Computed values

formula & theory & result \\
\hline
recoiling thallium atom in +1.5%-strained GaP & VASP (LDA) & threshold electron energy for displacement 717 keV; vacancy–interstitial pair formation energy 6.28 eV; energy barrier for return 0.0562 eV; relaxation volume of the defect pair 0.293 Å3 \\
Al knocked out of GaAs at +1% strain & PBEsol Born-Oppenheimer dynamics with relativistic knock-on kinematics & threshold electron energy for displacement 84.7 keV \\
recoiling cadmium atom in −2.5%-strained GaN & PBEsol Born-Oppenheimer dynamics with relativistic knock-on kinematics & threshold electron energy for displacement 618 keV \\
recoiling thallium atom in +2%-strained GaSb & PBEsol Born-Oppenheimer dynamics with relativistic knock-on kinematics & threshold electron energy for displacement 380 keV \\
In knocked out of GaN at +2% strain & VASP (LDA) & threshold electron energy for displacement 738 keV; vacancy–interstitial pair formation energy 11.5 eV; energy barrier for return 0.000220 eV; relaxation volume of the defect pair 17.6 Å3 \\
Sn knocked out of AlSb at −2% strain & VASP (LDA) & threshold electron energy for displacement 366 keV; vacancy–interstitial pair formation energy 3.89 eV; energy barrier for return 0.828 eV; relaxation volume of the defect pair -17.2 Å3 \\
Hg knocked out of InP at −2.5% strain & PBEsol Born-Oppenheimer dynamics with relativistic knock-on kinematics & threshold electron energy for displacement 387 keV \\
Ge displaced from its lattice site in SiC & PBEsol Born-Oppenheimer dynamics with relativistic knock-on kinematics & threshold electron energy for displacement 491 keV \\
recoiling thallium atom in +2.5%-strained AlAs & VASP (LDA) & threshold electron energy for displacement 613 keV; vacancy–interstitial pair formation energy 5.62 eV; energy barrier for return 0.104 eV; relaxation volume of the defect pair 0.472 Å3 \\
Cd knocked out of AlP at +1.5% strain & PBEsol Born-Oppenheimer dynamics with relativistic knock-on kinematics & threshold electron energy for displacement 255 keV \\
recoiling cadmium atom in +1%-strained InP & VASP (LDA) & threshold electron energy for displacement 280 keV; vacancy–interstitial pair formation energy 3.52 eV; energy barrier for return 0.384 eV; relaxation volume of the defect pair -8.22 Å3 \\